## tetragonal SrTiO3 [I4/mcm], Tc on Ti's site, charge +1, spin 1, about C1 symmetry, nucleus: O with 1 Tc at 1.94 Å, 1 Ti at 2.02 Å and 2 Sr at 2.69 to 2.74 Å, 1.94 Å from the atom with the most spin
r2SCAN on HSE06 geometries results
remark: some of the distortion may be the host's own
electric quadrupole interaction constant eQV_zz/h of O-17: -2.11 MHz
spin-up minus spin-down electron count in the atom's Voronoi cell: 0.055 electrons

## monoclinic zirconium dioxide [P2₁/c], Au at the Zr position, charge +2, spin 1/2, about C1 symmetry, nucleus: O with 1 Au at 2.07 Å and 3 Zr at 2.25 to 2.61 Å, 2.56 Å from the atom with the most spin
r2SCAN on HSE06 geometries results
electric quadrupole interaction constant eQV_zz/h of O-17: -7.88 MHz
spin-up minus spin-down electron count in the atom's Voronoi cell: 0.068 electrons